When Hg4SeS3 (space group Pmm2) is calculated with PBEsol, the incompressibility is 58 GPa.